Simulation summary

MoSi2-type Ti<sub>2</sub>Pd, -4.5% (100) biaxial strain, out-of-plane dimension fixed | PBEsol (remark: without LO-TO splitting) | maximum zone-center phonon frequency (no LO-TO splitting) 353 cm^-1
KNaTeBr<sub>6</sub> (No. 149), uniaxial strain ∥ [11-20]: +1% | r2SCAN (remark: without LO-TO splitting) | maximum zone-center phonon frequency (no LO-TO splitting) 195 cm^-1
barium silver silicide (BaAg<sub>3</sub>Si) (No. 160) | HSE12s (remark: without LO-TO splitting) | maximum zone-center phonon frequency (no LO-TO splitting) 275 cm^-1
Hf2ZnN (R-3m) | PET-MAD-S 1.6 (machine-learned potential) (remark: without LO-TO splitting) | maximum zone-center phonon frequency (no LO-TO splitting) 530 cm^-1
InGa<sub>3</sub>P<sub>3</sub>As (No. 156) | HSE06 (remark: without LO-TO splitting) | maximum zone-center phonon frequency (no LO-TO splitting) 383 cm^-1
intermetallic CoAuCu (No. 156), biaxial ε<sub>∥</sub> = +2%, (11-20) plane | PBEsol (remark: without LO-TO splitting) | maximum zone-center phonon frequency (no LO-TO splitting) 234 cm^-1
Ga<sub>5</sub>As<sub>4</sub>Sb (No. 160), using the In<sub>5</sub>As<sub>4</sub>Sb cell parameters | SevenNet-0 (machine-learned potential) (remark: without LO-TO splitting) | maximum zone-center phonon frequency (no LO-TO splitting) 181 cm^-1
RbBrF2 (P63/mmc), -1% biaxial strain in the (0001) plane | HSE06 (remark: without LO-TO splitting) | maximum zone-center phonon frequency (no LO-TO splitting) 513 cm^-1
Ga<sub>5</sub>N<sub>2</sub>As<sub>3</sub> (No. 160) | PBEsol (remark: without LO-TO splitting) | maximum zone-center phonon frequency (no LO-TO splitting) 601 cm^-1
intermetallic Zr<sub>3</sub>Ir<sub>2</sub>RhAl<sub>3</sub> (No. 189) | PET-MAD-S 1.6 (machine-learned potential) (remark: without LO-TO splitting) | maximum zone-center phonon frequency (no LO-TO splitting) 323 cm^-1
SnHf2S2Se4 (C2) | r2SCAN+D3(BJ) (remark: without LO-TO splitting) | maximum zone-center phonon frequency (no LO-TO splitting) 298 cm^-1
CaH4O2Br2 (C2/m) | r2SCAN (remark: without LO-TO splitting) | maximum zone-center phonon frequency (no LO-TO splitting) 3626 cm^-1
iron zinc silicide (Fe<sub>6</sub>ZnSi) (No. 123) | PET-OMat-S (machine-learned potential) (remark: doubtful: it relaxed to a cell whose proportions differ from the given one's by over 8%; without LO-TO splitting) | maximum zone-center phonon frequency (no LO-TO splitting) 341 cm^-1
intermetallic SrNiAuAg (No. 160) | PBEsol (remark: without LO-TO splitting) | maximum zone-center phonon frequency (no LO-TO splitting) 212 cm^-1
tungsten gallium phosphide (W<sub>2</sub>GaP) (No. 99) | HSE06 (remark: without LO-TO splitting) | maximum zone-center phonon frequency (no LO-TO splitting) 325 cm^-1
ZnPb3S3Se (R3m) | r2SCAN (remark: without LO-TO splitting) | maximum zone-center phonon frequency (no LO-TO splitting) 250 cm^-1
MgCdGe2As4 (I-4) | PBEsol (remark: without LO-TO splitting) | maximum zone-center phonon frequency (no LO-TO splitting) 290 cm^-1
PbGe4C (P3m1), on the lattice of SnGe4C | PBEsol (remark: without LO-TO splitting) | maximum zone-center phonon frequency (no LO-TO splitting) 592 cm^-1
lithium magnesium iodide (Li<sub>2</sub>MgI<sub>4</sub>) (No. 65) | PET-OMAD-S+D3(BJ) (machine-learned potential) (remark: without LO-TO splitting) | maximum zone-center phonon frequency (no LO-TO splitting) 319 cm^-1
Be<sub>3</sub>ZnS<sub>3</sub>Se (No. 160) | PET-MAD-S 1.6+D3(BJ) (machine-learned potential) (remark: without LO-TO splitting) | maximum zone-center phonon frequency (no LO-TO splitting) 636 cm^-1
TiIrAgAl6 (P4mm) | PBEsol (remark: without LO-TO splitting) | maximum zone-center phonon frequency (no LO-TO splitting) 377 cm^-1
intermetallic Be<sub>5</sub>Ti (No. 191) | HISS (remark: without LO-TO splitting) | maximum zone-center phonon frequency (no LO-TO splitting) 797 cm^-1
SrCdOTe (No. 186) | HSE06 (remark: without LO-TO splitting) | maximum zone-center phonon frequency (no LO-TO splitting) 518 cm^-1
In3S2 (R-3m) | PBEsol (remark: without LO-TO splitting) | maximum zone-center phonon frequency (no LO-TO splitting) 207 cm^-1
cobalt silver telluride (CoAgTe<sub>4</sub>) (No. 10) | r2SCAN (remark: without LO-TO splitting) | maximum zone-center phonon frequency (no LO-TO splitting) 237 cm^-1
Mg<sub>5</sub>OTe<sub>4</sub> (No. 119) | PBEsol (remark: without LO-TO splitting) | maximum zone-center phonon frequency (no LO-TO splitting) 372 cm^-1
Mg<sub>2</sub>HgSeTe<sub>2</sub> (No. 8), using the Cd<sub>2</sub>HgSeTe<sub>2</sub> cell parameters | HSE06 (remark: without LO-TO splitting) | maximum zone-center phonon frequency (no LO-TO splitting) 259 cm^-1
barium cadmium telluride (BaCdTe<sub>2</sub>) (No. 119) | PBEsol (remark: without LO-TO splitting) | maximum zone-center phonon frequency (no LO-TO splitting) 143 cm^-1
Ge<sub>3</sub>Si<sub>2</sub> (No. 44) | GFN1-xTB (tight binding) (remark: without LO-TO splitting) | maximum zone-center phonon frequency (no LO-TO splitting) 426 cm^-1
ScIrRhGa (F-43m), on the lattice of ScIrCoGa | BEEF-vdW (remark: without LO-TO splitting) | maximum zone-center phonon frequency (no LO-TO splitting) 291 cm^-1
tin carbide (Sn<sub>3</sub>C<sub>5</sub>) (No. 215) | PET-OMat-S (machine-learned potential) (remark: without LO-TO splitting) | maximum zone-center phonon frequency (no LO-TO splitting) 710 cm^-1
magnesium tin oxide (Mg<sub>3</sub>SnO) (No. 221) | r2SCAN (remark: without LO-TO splitting) | maximum zone-center phonon frequency (no LO-TO splitting) 321 cm^-1